{"formula": "Si-C-H-N glass (21 at.% C, 13 at.% H and 11 at.% N, balance Si, mass density 2.528 g cm⁻³)", "xc": "r2SCAN with HSE06's shift", "remark": "a learned potential made the glass; this method failed a lab check: refractive index", "optical constant n at 633 nm": 3.172}
{"formula": "Zn₀.₆Ge₀.₂Sn₀.₂O₁.₄ glass", "xc": "r2SCAN with HSE06's shift", "remark": "a learned potential made the glass", "optical constant n at 633 nm": 1.972}
{"formula": "Ga₀.₅₈Sn₀.₃₄Zn₀.₀₈O₁.₆₃ glass", "xc": "r2SCAN with HSE06's shift", "remark": "a learned potential made the glass", "optical constant n at 633 nm": 1.975}
{"formula": "Zn₀.₃₅Al₀.₂₇Si₀.₂₂In₀.₁₆O₁.₄₃₅ glass", "xc": "r2SCAN with HSE06's shift", "remark": "a learned potential made the glass", "optical constant n at 633 nm": 1.783}
{"formula": "Si-C-H glass (21 at.% C and 20 at.% H, balance Si, mass density 2.322 g cm⁻³)", "xc": "r2SCAN with HSE06's shift", "remark": "a learned potential made the glass; this method failed a lab check: refractive index", "optical constant n at 633 nm": 3.290}
{"formula": "amorphous Si95C5 at 2.349 g/cm³", "xc": "r2SCAN with HSE06's shift", "remark": "a learned potential made the glass; this method failed a lab check: refractive index", "optical constant n at 633 nm": 4.230}
{"formula": "Zn₀.₇₁Mg₀.₂₉O glass", "xc": "r2SCAN with HSE06's shift", "remark": "a learned potential made the glass", "optical constant n at 633 nm": 1.958}
{"formula": "Si–C–N glass (46 at.% Si, 20 at.% C and 34 at.% N, mass density 2.993 g cm⁻³)", "xc": "r2SCAN with HSE06's shift", "remark": "a learned potential made the glass; this method failed a lab check: refractive index", "optical constant n at 633 nm": 2.399}
{"formula": "amorphous Zn57Sn25Ga18 oxide", "xc": "r2SCAN with HSE06's shift", "remark": "a learned potential made the glass", "optical constant n at 633 nm": 2.051}
{"formula": "Si₀.₅₈C₀.₁₉O₀.₀₇H₀.₁₆ glass (mass density 2.457 g cm⁻³)", "xc": "r2SCAN with HSE06's shift", "remark": "a learned potential made the glass; this method failed a lab check: refractive index", "optical constant n at 633 nm": 3.265}
{"formula": "Si–B glass (89 at.% Si and 11 at.% B, mass density 2.267 g cm⁻³)", "xc": "r2SCAN with HSE06's shift", "remark": "a learned potential made the glass; this method failed a lab check: refractive index", "optical constant n at 633 nm": 4.204}
{"formula": "In₀.₅Sn₀.₂₆Ga₀.₂₄O₁.₆₃ glass", "xc": "r2SCAN with HSE06's shift", "remark": "a learned potential made the glass", "optical constant n at 633 nm": 2.073}
{"formula": "Si-H-C glass (25 at.% H and 23 at.% C, balance Si, mass density 2.187 g cm⁻³)", "xc": "r2SCAN with HSE06's shift", "remark": "a learned potential made the glass; this method failed a lab check: refractive index", "optical constant n at 633 nm": 3.072}
{"formula": "Zn₀.₅Hf₀.₃Ga₀.₂O₁.₄ glass", "xc": "r2SCAN with HSE06's shift", "remark": "a learned potential made the glass", "optical constant n at 633 nm": 1.989}
{"formula": "In₀.₃₇Sn₀.₃₄Zn₀.₂₉O₁.₅₂ glass", "xc": "r2SCAN with HSE06's shift", "remark": "a learned potential made the glass", "optical constant n at 633 nm": 2.115}
{"formula": "In₀.₄₂Sn₀.₂₄Hf₀.₂₂Zn₀.₁₂O₁.₆₇ glass", "xc": "r2SCAN with HSE06's shift", "remark": "a learned potential made the glass", "optical constant n at 633 nm": 2.069}
{"formula": "Zn₀.₄₁Mg₀.₃Ge₀.₁₉Sn₀.₁O₁.₂₉ glass", "xc": "r2SCAN with HSE06's shift", "remark": "a learned potential made the glass", "optical constant n at 633 nm": 1.869}
{"formula": "non-crystalline In₁₁Sn₁₀.₆Al₈.₈Ge₆.₂O₆₃.₄", "xc": "r2SCAN with HSE06's shift", "remark": "a learned potential made the glass", "optical constant n at 633 nm": 1.937}
{"formula": "Zn₀.₇₃Sn₀.₂₇O₁.₂₇ glass", "xc": "r2SCAN with HSE06's shift", "remark": "a learned potential made the glass", "optical constant n at 633 nm": 2.088}
{"formula": "Zn₀.₇₂Hf₀.₁₄Si₀.₁₄O₁.₂₈ glass", "xc": "r2SCAN with HSE06's shift", "remark": "a learned potential made the glass", "optical constant n at 633 nm": 1.920}
{"formula": "Ga₀.₆₇Zn₀.₁₉Zr₀.₁₄O₁.₄₇₅ glass", "xc": "r2SCAN with HSE06's shift", "remark": "a learned potential made the glass", "optical constant n at 633 nm": 1.931}
{"formula": "Sn₀.₄₁Si₀.₂₄In₀.₁₈Ga₀.₁₇O₁.₈₂₅ glass", "xc": "r2SCAN with HSE06's shift", "remark": "a learned potential made the glass", "optical constant n at 633 nm": 1.904}
{"formula": "Sn₀.₆Zn₀.₄O₁.₆ glass", "xc": "r2SCAN with HSE06's shift", "remark": "a learned potential made the glass", "optical constant n at 633 nm": 2.082}
{"formula": "Si-C-H glass (40 at.% C and 7 at.% H, balance Si, mass density 2.543 g cm⁻³)", "xc": "r2SCAN with HSE06's shift", "remark": "a learned potential made the glass; this method failed a lab check: refractive index", "optical constant n at 633 nm": 3.062}
{"formula": "amorphous Si65La21B14 oxide", "xc": "r2SCAN with HSE06's shift", "remark": "a learned potential made the glass", "optical constant n at 633 nm": 1.629}
{"formula": "In₀.₇₇Hf₀.₂₃O₁.₆₁₅ glass", "xc": "r2SCAN with HSE06's shift", "remark": "a learned potential made the glass", "optical constant n at 633 nm": 2.101}
{"formula": "In₀.₈₆Zn₀.₀₉W₀.₀₅O₁.₅₃ glass", "xc": "r2SCAN with HSE06's shift", "remark": "a learned potential made the glass", "optical constant n at 633 nm": 2.153}
{"formula": "In₀.₆₃Ga₀.₂Zn₀.₁₇O₁.₄₂ glass", "xc": "r2SCAN with HSE06's shift", "remark": "a learned potential made the glass", "optical constant n at 633 nm": 2.094}
{"formula": "amorphous Ga95Zn5 oxide", "xc": "r2SCAN with HSE06's shift", "remark": "a learned potential made the glass", "optical constant n at 633 nm": 1.897}
{"formula": "Zn₀.₅₄In₀.₃₁Al₀.₁₅O₁.₂₃ glass", "xc": "r2SCAN with HSE06's shift", "remark": "a learned potential made the glass", "optical constant n at 633 nm": 2.023}
{"formula": "Sn₀.₄₂Ga₀.₃₁In₀.₂₇O₁.₇₁ glass", "xc": "r2SCAN with HSE06's shift", "remark": "a learned potential made the glass", "optical constant n at 633 nm": 2.050}
{"formula": "amorphous In50Ga26Zn15Si9 oxide", "xc": "r2SCAN with HSE06's shift", "remark": "a learned potential made the glass", "optical constant n at 633 nm": 1.998}